an isolated slab of 10 cation layers cleaved from bulk rutile TiO<sub>2</sub> (P42/mnm) along the (001) plane (2×2 cell, with 4 HF taken up on each face per 84 Å² cell) was studied in one-shot HSE06 on r²SCAN+rVV10 orbitals and geometries (remark: not checked against measurements; sensitive to the arrangement of H), where its change in ionisation energy from the bare film (from the bulk band edge, mean of both faces) equals 1.56 eV.
Within one-shot HSE06 on r²SCAN+rVV10 orbitals and geometries, an isolated slab with 3 metal-atom layers built from bulk ferroelectric Pca21 HfO<sub>2</sub> in the (111) orientation (polar axis c, with 4 × (O replaced by 2 F) on each face per 45 Å² cell) (remark: not checked against measurements; it may have no barrier to the lower form; only metastable) is found to have a change in ionisation energy from the bare film (from the bulk band edge, mean of both faces) of 2.27 eV.
a free-standing (111) film of 10 cation layers cut from polar orthorhombic (Pca21) Hf0.5Zr0.5O2 (polar axis c, Hf and Zr in alternate planes, with 1 × (OH⁻ added on the positive face and H⁺ added on the negative face) per 45 Å² cell) was studied in one-shot HSE06 on r²SCAN+rVV10 orbitals and geometries (remark: not checked against measurements; sensitive to the arrangement of H), where its change in ionisation energy from the bare film (from the bulk band edge, mean of both faces) equals -0.61 eV.
an isolated slab with 6 metal-atom layers built from bulk ferroelectric Pca21 ZrO<sub>2</sub> in the (010) orientation (polar axis c, with 2 HF taken up on each face per 27 Å² cell) was studied in r²SCAN+rVV10 (remark: not checked against measurements; the bare film is only metastable; sensitive to the arrangement of H), where its change in ionisation energy from the bare film (from the bulk band edge, mean of both faces) equals 0.26 eV.